Calculated properties

MACE-MPA-0 (machine-learned potential) predicts that GaAl4As3Sb2 (R3m, #160) has a bulk modulus of 61 GPa.
DFT (PBE) predicts that Zn4Si3GeN8 (P1, #1) has a volume of 11.4 Å³ per atom.
revPBE predicts that Ga4In2La (Cmm2, #35) (remark: doubtful: it includes the strain energy of another functional's geometry) has an energy of formation of -0.28 eV per atom.
DFT (PBE) predicts that neutral V(Si) (site 6 of 8) in SnGe3Si8 (P3m1, #156) (36-site supercell, all Δμ = 0 relative to the elemental phases) (remark: doubtful) has a defect formation energy of 2.39 eV.
DFT (PBEsol) gives Sn2CoMn (Fm-3m, #225) (remark: not the ground state) a net moment of 0.68 μB per atom.
PBE+U gives Ti2SrBaO6 (R3m, #160) a volume of 12.8 Å³ per atom.
WC predicts that SrWO4 (C2/c) has a calculated widest gap near the Fermi level of 4.407 eV and a calculated gap between filled and empty levels of 4.407 eV.
DFT-LDA gives Sb(Se) in hexagonal ZnSe (doped at 1 in 18, biaxially strained by +2% in the (0001) plane) (remark: doubtful) a net spin moment of the cell of 0.228 μB and a largest spin moment on one atom of 0.083 μB.